DFT results

zinc-blende AlAs, $\mathrm{V_{As}}$–$\mathrm{V_{Al}}$, charge 0, atom: As with 3 Al at 2.40 to 2.43 Å, 2.2 Å from the defect by PBEsol ΔSCF on r²SCAN geometries (remark: such values missed their lab check; one k-point can split like atoms by about 0.3 eV) => As 3d core-level binding energy shift from the defect-free crystal -0.86 eV
zinc-blende GaAs [F-43m], Si on As's site next to Si on As's site, charge 0, atom: As with 4 Ga at 2.43 to 2.47 Å, 4.0 Å from the defect by HSE06 ΔSCF on r²SCAN geometries (remark: such values missed their lab check; the ground state's spin is unsure; one k-point can split like atoms by about 0.3 eV; less sure, as charge may have moved towards the hole) => As 3d core-level binding energy shift from the defect-free crystal -0.22 eV
Al$_{2}$O$_{3}$/In$_{0.5}$Ga$_{0.5}$As(110) stack, As atom (bonded to 1 F at 1.89 Å, 1 Ga at 2.41 Å and 1 In at 2.65 Å; bonded to the added F; 0.7 Å into the In0.5Ga0.5As from the interface) at an As dangling bond (backed by two Ga and one In) with added F (charge 0; 0.9 Å into the In0.5Ga0.5As from the interface) in a stack by HSE06 ΔSCF (remark: atoms' shifts narrowly missed their lab check; one small model of the interface; the alloy is an ordered stand-in) => As 3d XPS chemical shift relative to the average binding energy inside defect-free In$_{0.5}$Ga$_{0.5}$As 1.39 eV
diamond-cubic Ge, $\mathrm{V_{Ge}}$–$\mathrm{As_{Ge}}$, at the measured lattice, charge -1, atom: As with 3 Ge at 2.48 Å, part of the defect by r²SCAN ΔSCF (remark: such values missed their lab check; the ground state's spin is unsure; one k-point can split like atoms by about 0.3 eV) => As 3d core-level shift with respect to As_Ge in the +1 charge state -1.14 eV, As 3d initial-state CLS vs. As_Ge (q = +1) -1.20 eV, final-state screening term in ΔE$_{B}$(As 3d) relative to As_Ge(q = +1) 0.06 eV
pseudomorphic Al0.25Ga0.75As on GaAs(001), As atom (bonded to 1 Al at 2.43 Å and 3 Ga at 2.45 to 2.48 Å; 4.1 Å from the defect's centre; 4.9 Å into the Al0.25Ga0.75As from the interface) at Ga on As's site (charge -1; spin moment 1 μB; 4.9 Å into the Al0.25Ga0.75As from the interface) in a stack by r²SCAN ΔSCF on HSE06 geometries (remark: atoms' shifts narrowly missed their lab check; one small model of the interface; the alloy is an ordered stand-in; the mean of any spin-split line; not converged with the cell's size) => defect-induced shift in the As 3d binding energy of the same atom -0.37 eV
cubic C [Fd$\bar{3}$m], $\mathrm{Mg_{C}}$–$\mathrm{As_{C}}$, charge +1, atom: As with 6 C at 1.86 to 2.32 Å and 1 Mg at 2.21 Å, part of the defect by PBEsol ΔSCF on r²SCAN geometries (remark: such values missed their lab check; one k-point can split like atoms by about 0.3 eV) => As 3d core-level shift with respect to As_C in the +1 charge state -0.89 eV
CuAu-I ordered GaInAs$_{2}$, $\mathrm{V_{Ga}}$–$\mathrm{Sn_{In}}$, In and Ga in alternate (001) planes (the real alloy is mostly random), charge -2, atom: As with 1 Ga at 2.47 Å, 1 Sn at 2.59 Å and 1 In at 2.62 Å, 2.3 Å from the defect by r²SCAN ΔSCF (remark: such values missed their lab check; one k-point can split like atoms by about 0.3 eV) => As 3d core-level binding energy shift from the defect-free crystal -0.59 eV, As 3d BE shift due to initial-state effects, relative to the perfect lattice -0.56 eV, ΔE$_{B}$(As 3d) due to final-state effects (vs. the pristine host) -0.03 eV